Computed values

formula & system & functional & remark & result \\
\hline
diamond cubic Si & C interstitial paired with substitutional Al (Cᵢ–Al_{Si}), net spin 1 μB at charge 0 and 0 μB at charge -1, in a metastable form at charge 0 & HISS & such values missed their lab check & vertical luminescence energy for conduction-band electron capture, initial defect charge 0 0.42 eV; vertical photoionization energy for electron emission from charge state -1 0.68 eV; vertical emission energy for radiative capture of a hole by the defect in charge state -1 0.74 eV; vertical hole photoionization energy of the defect in charge state 0 1.01 eV \\
baddeleyite-type HfO₂ & O monovacancy paired with a Sr-for-Hf substitution (V_{O}–Sr_{Hf}), on the O site with 3 Hf neighbours at a mean 2.08 Å, net spin 0 μB at charge +2 and 1 μB at charge +1, in a metastable form at charge +1 & HISS & one charge is never the lowest (negative U); the host also self-traps holes; such values missed their lab check & vertical emission energy for radiative capture of a hole by the defect in charge state +1 3.07 eV; vertical hole photoionization energy of the defect in charge state +2 5.88 eV \\